Calculated properties

PBE+D3(BJ) gives the (010) face of AuAg in Pmmn, no. 59 (slab thickness = 12.1 Å) an electron work function of 4.6 eV.

LDA gives the (010) face of ordered AlAs0.25Sb0.75 in Cm, no. 8 (slab thickness = 8.6 Å) (remark: doubtful: it includes the strain energy of another functional's geometry) an E_surf of 0.7 J m⁻².

MACE-MPA-0+D3(BJ) (machine-learned potential) predicts that a 2D slab of MnReS4 in P-1, no. 2 (2-layer) has an energy of cleavage of 0.6 J m⁻².

PBEsol gives CdSnSiGeO7 in P1, no. 1 (remark: doubtful) a directionally averaged hole effective mass (harmonic mean) of 2.225 m_e.

PBEsol gives the (10-10) face of Al6C3SeS2 in P31m, no. 157 (slab thickness = 5.2 Å) a mean NN distance of 2.006 angstrom, a slab thickness d between the centres of the outermost atoms of 3.834 angstrom and a shortest interatomic contact of 1.847 angstrom.

In experiments on KCl (Fm-3m), the refractive index is 1.47 (infrared). In experiments on KCl (NaCl type, Fm-3m), the electronic permittivity is 2.13. PBE gives KCl in Pm-3m, no. 221 a direction-averaged optical dielectric constant of 2.550, a directionally averaged long-wavelength refractive index of 1.597 and an extraordinary minus ordinary refractive index of 0.000.

PBE predicts that the (110) face of FeCo2Pd in P4mm, no. 99 (slab thickness = 5.6 Å) has an E_surf of 2.0 J m⁻².

PBE gives PbCaO2 in Pmma a formation energy from the elements of -1.9 eV atom⁻¹.

LDA gives neutral v_{Li} in ordered Na0.5Li0.5NbO3 in R3, no. 146 (40 atoms per supercell) an average outward relaxation of the first-neighbor shell around the defect of 0.113 angstrom and a largest displacement magnitude among host-lattice atoms of 0.149 angstrom.

LDA gives C40 TaSi2 in P6422 an electronic density of states near the Fermi level (within about 0.2 eV) of 0.338 states/eV per atom.

SevenNet-l3i5 (machine-learned potential) predicts that the (100) face of In2GaNAs2 in Imm2, no. 44 (slab thickness = 3.9 Å) has an E_surf of 0.3 J m⁻².

HSE06 gives a 2D slab of ordered In0.5Ga0.5S in P3m1, no. 156 (1L) a computed smallest valence-to-conduction band gap at the same k-point of 3.078 eV.

PBEsol gives a neutral Mg vacancy (site 1 of 2) in MgZnO2 in Cm (36-atom cell) a total magnetization of the cell of 2 μB and a maximum local spin moment of 0.282 μB.

PET-OMat-S (machine-learned potential) predicts that the (010) surface of TaWMo in Fmm2 (4.6 Å film) has an E_surf of 2.7 J m⁻².

PBE gives NiAl4 in R-3m, no. 166 an electronic density of states near the Fermi level (within about 0.4 eV) of 0.399 states/eV per atom.

PBEsol gives PtGeO3 in Cc, no. 9 an effective mass of electrons of 0.78 m_e.

LDA gives the (110) surface of potarite (PdHg) in P4/mmm (10.6 Å film) an electron work function of 4.8 eV.

Measurements on bulk ZrS (NaCl type, Fm-3m) find a band gap of 0 eV (a metal, no gap). PBEsol predicts that the (001) face of ZrS in P4/nmm, no. 129 (slab thickness = 5.4 Å) has a computed E_gap of 0.0 eV.

LDA predicts that the (100) face of AgLiS in Cmcm, no. 63 (slab thickness = 6.8 Å) has a mean NN distance of 2.347 angstrom, a slab thickness d between the centres of the outermost atoms of 4.702 angstrom and a shortest interatomic contact of 2.326 angstrom.

SevenNet-l3i5 (machine-learned potential) predicts that B_{C} (site 1 of 3) in Ti4NbAl2C3 in R3m, no. 160 (1 in every 12 substituted) has a ΔE_sub of 0.7 eV.

PBE gives PbCdSSe in R3m, no. 160 an effective mass of electrons of 0.28 m_e.

PBE gives neutral v_{O} (site 3 of 3) in Si2CO6 in C2, no. 5 (36-atom supercell, elemental reference states) (remark: doubtful: it includes the strain energy of another functional's geometry) a ΔE_f of 5.0 eV.

PBEsol gives a (010) film of HfNi (about 15 Å thick, with Zr for the outermost Hf) a computed E_gap of 0.0 eV.

PBEsol gives the (11-20) face of CuPt-type In0.5Al0.5P (slab thickness = 8.1 Å) (remark: doubtful: it includes the strain energy of another functional's geometry) an E_surf of 0.8 J m⁻².

PBE gives the (11-20) face of TaInS2 in P-6m2, no. 187 (slab thickness = 10.0 Å) (remark: doubtful) an electronic density of states near the Fermi level (within about 0.2 eV) of 0.424 states/eV per atom.

PBE predicts that CdZrCSe in P3m1 has a unit-cell parameter a of 4.033 angstrom and a unit-cell parameter c of 6.618 angstrom.

When Cu (Fm-3m) is measured, the mean surface energy is 1.725 J/m² (crystal-vapour). PBE+D4 predicts that the (0001) face of dhcp Cu (slab thickness = 14.7 Å) (remark: doubtful: it includes the strain energy of another functional's geometry) has an E_surf of 1.9 J m⁻².

PBEsol gives the (010) face of Ca2AgGe in Amm2, no. 38 (slab thickness = 7.7 Å) an E_surf of 0.8 J m⁻².

RPBE predicts that neutral N_{i} in Co in Fm-3m, no. 225 (27 atoms per supercell) has an electronic density of states near the Fermi level (within about 0.4 eV) of 1.054 states/eV per atom, an electron spin polarization in an energy window around E_F of -58.43 %, a total magnetization of the cell of 41 μB and a maximum local spin moment of 1.714 μB.

PBEsol gives a neutral Te vacancy in cubic GeTe in Fm-3m (32-atom cell) (remark: doubtful) an electronic density of states near the Fermi level (within about 0.4 eV) of 0.229 states/eV per atom.

MACE-MPA-0 (machine-learned potential) gives a neutral S vacancy (3-fold site) in La4MgOS6 in P63mc (24-atom cell, from the pure elements) a ΔE_f of 3.7 eV.

PET-OMat-S (machine-learned potential) gives Ga_{Al} (site 1 of 4) in Al4HfZrC5 in Cm, no. 8 (1 in every 12 substituted) a ΔE_sub of 1.2 eV.